Simulation summary

Within HSE, a vanadium-for-Ge substitution in cristobalite-like GeSe2 (I-42d) is found to have a distance from the V atom to its nearest neighbour, Se (charge -3) of 2.44 Å and a displacement of the V atom from the lattice site (charge -3) of 0.52 Å.
Within HSE, the V_Pt center (V = vanadium) in free-standing monolayer PtSe2 (1T polytype) (remark: such sites, shapes and spins missed their lab check) is found to have a distance from the V atom to its nearest neighbour, Se (charge +1) of 2.35 Å, a Bader charge of the V atom (charge +1) of 1.44 e, a net spin moment (charge 0) of 1 μB, a distance from the V atom to its nearest neighbour, Se (charge 0) of 2.39 Å, a Bader charge of the V atom (charge 0) of 1.49 e and a net spin moment (charge -1) of 2 μB.